Computed values

compound & symmetry & system & method & remark & result \\
\hline
trigonal I$_6$Mg$_2$Mn & P$\bar{3}$1m & 2D form, 1L & r2SCAN+rVV10 & - & net moment 0.56 μB per atom \\
cubic Co$_4$HfV & F$\bar{4}$3m & neutral Hf vacancy (Vac$_{\mathrm{Hf}}$), 24-atom supercell, referenced to the pure elements & MS-PBEl & doubtful: it includes the strain energy of another functional's geometry & defect formation energy 3.83 eV \\